Calculated properties

PdErAsP [#129] by HSE06 => electronic density of states near the Fermi level (within about 0.4 eV) 0.537 states/eV per atom, spin polarization near EF -7.53 %, maximum atom-resolved spin moment 3.025 Bohr magnetons
ordered Mg0.5Cd2.5Ga [#38] by r²SCAN => electronic density of states near the Fermi level (within about 0.4 eV) 0.327 states/eV per atom
Al7Ti3 [#2], Ga-on-Al substitution (site 3 of 4), site fraction 1/21 by HSE06 => electronic density of states near the Fermi level (within about 0.4 eV) 0.344 states/eV per atom
NiPt2Fe [#123], Ir-on-Ni substitution, site fraction 1/8 by PBEsol => electronic density of states near the Fermi level (within about 0.4 eV) 0.997 states/eV per atom, spin polarization near EF -45.82 %, net spin magnetisation per cell 36.35 Bohr magnetons, maximum atom-resolved spin moment 3.145 Bohr magnetons
Cu4BaSe3 [#63], Cl-on-Se substitution (6-fold site), site fraction 1/12 by PBEsol => electronic density of states near the Fermi level (within about 0.4 eV) 0.159 states/eV per atom
NiRhZrMg [#216] by SCAN => electronic density of states near the Fermi level (within about 0.4 eV) 0.624 states/eV per atom
Ti2O3 [#71], Zr-on-Ti substitution, doped with 7.14% zirconium by r²SCAN => electronic density of states near the Fermi level (within about 0.4 eV) 0.427 states/eV per atom
InZnCa [#62], neutral In vacancy defect, simulation box of 24 atoms by HSEsol => electronic density of states near the Fermi level (within about 0.4 eV) 0.372 states/eV per atom
CaHfCu4Al2 [P-6m2], neutral Ca-on-Hf antisite, 32-atom cell by HSE06 => electronic density of states near the Fermi level (within about 0.4 eV) 0.352 states/eV per atom
MoTi [#59], neutral Ti-on-Mo antisite defect (8-fold site), simulation box of 32 atoms by r²SCAN => electronic density of states near the Fermi level (within about 0.4 eV) 1.003 states/eV per atom
RuLiO3 [#167] by r²SCAN (remark: doubtful: a missing or small moment may come from starting with too little spin, or none) => electronic density of states near the Fermi level (within about 0.4 eV) 0.617 states/eV per atom
Ga4InAs2Sb3 [#160], Ge-on-Sb substitution (site 3 of 3), site fraction 1/9 by LDA => electronic density of states near the Fermi level (within about 0.4 eV) 0.156 states/eV per atom
Heusler Co2MnGa [Fm-3m], Ge substituting for Ga, 1 in 8 by r²SCAN => electronic density of states near the Fermi level (within about 0.4 eV) 0.711 states/eV per atom, spin polarization near EF 14.46 %, net spin magnetisation per cell 35.52 Bohr magnetons, maximum atom-resolved spin moment 3.089 Bohr magnetons
CrCoAs2 (100) [#31], 5.2-Å-thick slab by HSE06 => electronic density of states near the Fermi level (within about 0.4 eV) 0.242 states/eV per atom, spin polarization near EF 42.78 %, maximum atom-resolved spin moment 3.504 Bohr magnetons
Al4Ga3AgCa2 [#115] by PBEsol => electronic density of states near the Fermi level (within about 0.4 eV) 0.282 states/eV per atom
Co3Si [#194] by AM05 => electronic density of states near the Fermi level (within about 0.4 eV) 1.386 states/eV per atom
BiInSb [#194] by PBEsol => electronic density of states near the Fermi level (within about 0.4 eV) 0.532 states/eV per atom
Ni4Hf3Ge2Si2 [#71] by r²SCAN+rVV10 => electronic density of states near the Fermi level (within about 0.4 eV) 0.341 states/eV per atom
L12 Al3Ti [#221], Cd-on-Ti substitution, site fraction 1/8 by LDA => electronic density of states near the Fermi level (within about 0.4 eV) 0.526 states/eV per atom
Zn3Cu4 [#139], Ga-on-Zn substitution (next to 6 Cu and 8 Zn), site fraction 1/15 by HSE06 => electronic density of states near the Fermi level (within about 0.4 eV) 0.202 states/eV per atom
GaCu3Ta2 [#10] by r²SCAN => electronic density of states near the Fermi level (within about 0.4 eV) 0.709 states/eV per atom
ordered Hf0.375Zr0.625N [#2], S-on-N substitution (site 2 of 4), site fraction 1/16 by PBEsol => electronic density of states near the Fermi level (within about 0.4 eV) 0.305 states/eV per atom
Ir3Si [#140] by optB86b-vdW => electronic density of states near the Fermi level (within about 0.4 eV) 0.601 states/eV per atom
RuZrSb [#216], Pb-on-Sb substitution, site fraction 1/8 by HISS => electronic density of states near the Fermi level (within about 0.4 eV) 0.861 states/eV per atom
Zn15Cu [#187], neutral Zn vacancy defect (site 3 of 5), simulation box of 48 atoms by HSE06 => electronic density of states near the Fermi level (within about 0.4 eV) 0.151 states/eV per atom
A15 Mo3Si, Cu-on-Mo substitution, site fraction 1/24 by rVV10 => electronic density of states near the Fermi level (within about 0.4 eV) 0.522 states/eV per atom
MoNb2TaS8 [#25] by WC => electronic density of states near the Fermi level (within about 0.4 eV) 0.583 states/eV per atom
CrWTa4 [#123] by r²SCAN+rVV10 => electronic density of states near the Fermi level (within about 0.4 eV) 0.995 states/eV per atom
D019 WIr3 [P63/mmc], Sc substituting for Ir, 1 in 18 by PBEsol => electronic density of states near the Fermi level (within about 0.4 eV) 0.607 states/eV per atom
Ni2PdPtGe4 [#6], Ga-on-Pt substitution, site fraction 1/4 by rev-vdW-DF2 => electronic density of states near the Fermi level (within about 0.4 eV) 0.365 states/eV per atom
SnSi3C [R3m], neutral Si vacancy (site 1 of 6), 40-atom cell by vdW-DF2 => electronic density of states near the Fermi level (within about 0.4 eV) 0.165 states/eV per atom
Ti3Ga2O [P4132], Pb substituting for Ga, 1 in 8 by r²SCAN => electronic density of states near the Fermi level (within about 0.4 eV) 0.389 states/eV per atom